Calculated properties

Mg3RuRh2Sn3(10-10) surface (P-62m), 19.5 Å slab; HISS; electron work function: 4.26 eV
MgCdZn2Se3S (Cm); HSE06 (remark: doubtful: it includes the strain energy of another functional's geometry); mixing energy relative to MgCdZn2S4 and MgCdZn2Se4 in the R3m structure: -5.685 meV atom⁻¹
Ca4Zn4AsP3H4 (Cm); PET-OMat-S (machine-learned potential); average volume per atom: 17.2 Å3/atom
SnGe2Te3 (P3m1), neutral interstitial O atom (O_i), 24-atom cell, chemical potentials of the pure elements; mBEEF (remark: doubtful: it includes the strain energy of another functional's geometry); defect formation energy: -0.75 eV